First-principles data

PbNi<sub>2</sub>Cl<sub>6</sub> in P-31m, no. 162
functional: DFT-r2SCAN
remark: doubtful
conduction-band effective mass: 2.11 m0

C<sub>4</sub>H<sub>4</sub>Cl<sub>2</sub>HgN<sub>2</sub>O in P2<sub>1</sub>/c, no. 14, external pressure of 1.5 GPa
functional: DFT (LDA)
conduction-band effective mass: 1.83 m0

Ca2TiO4 in P4122
functional: N12
conduction-band effective mass: 1.63 m0

ZnTe (zinc telluride) in P6<sub>4</sub>22, no. 181, (11-20) plane strained biaxially by -3.6%
functional: WC
conduction-band effective mass: 0.06 m0
measured: unstrained ZnTe (F-43m): electron mass = 0.12 m_e (average weighted mass)

CH<sub>3</sub>SnNO in Pnma, no. 62
functional: rVV10
conduction-band effective mass: 1.25 m0

CoGa<sub>2</sub>SSe<sub>3</sub> in P1, no. 1
functional: DFT-PBEsol
remark: not the ground state; doubtful: the gap is so narrow that the bands may be inverted
conduction-band effective mass: 1.21 m0

BrI in Cmcm, no. 63
functional: rSCAN
conduction-band effective mass: 0.78 m0

AuGaCl<sub>4</sub> in P-1, no. 2, at the lattice parameters of HgGaCl<sub>4</sub>
functional: rev-vdW-DF2
conduction-band effective mass: 0.79 m0